Simulation summary

film of CuAl2(101) on ScNi2(100), lattice match 2 by r2SCAN+rVV10 -> work of separation 4.13 J/m2, closest atomic contact across the interface 2.23 Å, work function of CuAl2 minus that of ScNi2 0.759 eV
211 MAX phase V2AlC by r²SCAN -> cell volume per atom 11.8 Å³ per atom